Simulation summary

DFT-PBEsol predicts that Ti2GaSn [I-4m2] has a bulk elastic modulus of 120 GPa.

DFT-PBEsol predicts that MgCdZn4Te6 [P3m1] has a bulk elastic modulus of 45 GPa.

MACE-MPA-0 (machine-learned potential) predicts that CaScNi2Al4 [Amm2] has a bulk elastic modulus of 78 GPa.

DFT-PBEsol predicts that NaLi2VS2Se2 [Cmm2] has a bulk elastic modulus of 10 GPa.

MACE-MPA-0 (machine-learned potential) gives Mg2Ni3As [R-3m] a bulk elastic modulus of 112 GPa.

SevenNet-l3i5 (machine-learned potential) gives Ag5AuO4 [C2/m] (remark: doubtful: it relaxed to a cell whose proportions differ from the given one's by over 8%) a bulk elastic modulus of 35 GPa.

DFT-r2SCAN gives Au3Cu2Ag [C2/m] a bulk elastic modulus of 144 GPa.

DFT-PBEsol predicts that ScIr3C [Pm-3m] has a bulk elastic modulus of 278 GPa.

DFT-PBEsol predicts that HfNi4Pt [F-43m] has a bulk elastic modulus of 233 GPa.

PET-OMat-S (machine-learned potential) predicts that YSc2Al3N6 [P-3m1] has a bulk elastic modulus of 204 GPa.

DFT-PBEsol predicts that NbW [Cmme] has a bulk elastic modulus of 247 GPa.

DFT-HSE06 predicts that KTlCu2Cl4 [I222] (remark: doubtful) has a bulk elastic modulus of 13 GPa.

DFT-PBEsol gives Ca6HfSe7S [I4mm] a bulk elastic modulus of 47 GPa.

DFT-PBEsol gives PdS [P42/mmc] a bulk elastic modulus of 116 GPa.

DFT-HSE06 predicts that NiZnAl [P42/mmc] has a bulk elastic modulus of 113 GPa.

DFT-HSE06 predicts that Ge5Sb3 [Pm-3m] has a bulk elastic modulus of 69 GPa.

PET-MAD-S 1.6 (machine-learned potential) gives Mg2CdPd3Zn2 [Immm] a bulk elastic modulus of 96 GPa.

Stillinger-Weber (force field) predicts that CdHgZn2Se4 [P3m1] has a bulk elastic modulus of 60 GPa.

GFN1-xTB (tight binding) predicts that In6NP5 [Pmm2] has a bulk elastic modulus of 67 GPa.

Measurements on ZnTe (cubic ZnS type, F-43m) at ambient pressure find a bulk modulus of 51 GPa (mean cation polyhedral modulus, equals crystal's by symmetry). AFQMC gives cubic ZnTe (at 2 GPa) a bulk elastic modulus of 61 GPa.

HSE12s predicts that Au2SnSb [R-3m] has a bulk elastic modulus of 83 GPa.

DFT-PBEsol predicts that CsKPF6 [P3m1] has a bulk elastic modulus of 12 GPa.

AM05 predicts that SnCuGe [F-43m] has a bulk elastic modulus of 89 GPa.

PET-OMAD-S (machine-learned potential) gives Zr5MoN6 [P-3m1] a bulk elastic modulus of 255 GPa.

PET-OMat-S (machine-learned potential) gives AuGeSb [P3m1] (remark: doubtful: it relaxed to a cell whose proportions differ from the given one's by over 8%) a bulk elastic modulus of 32 GPa.

SevenNet-l3i5 (machine-learned potential) gives LiIBr2 [P6_3/mmc] a bulk elastic modulus of 15 GPa.

rVV10 gives AsSe3S2F [P1] a bulk elastic modulus of 17 GPa.

DFT-PBEsol predicts that K2HgSiS2Se2 [C2] has a bulk elastic modulus of 31 GPa.

PET-OMat-S (machine-learned potential) predicts that HgSc2Se2Te2 [C2] has a bulk elastic modulus of 17 GPa.

DFT-PBEsol gives Ti6PdCd [Pm-3] a bulk elastic modulus of 133 GPa.

DFT-HSE06 predicts that BaSrTe2O8 [R-3] has a bulk elastic modulus of 36 GPa.

PET-OMAD-S (machine-learned potential) gives ordered Si0.5Sn0.5 [Pmma] a bulk elastic modulus of 58 GPa.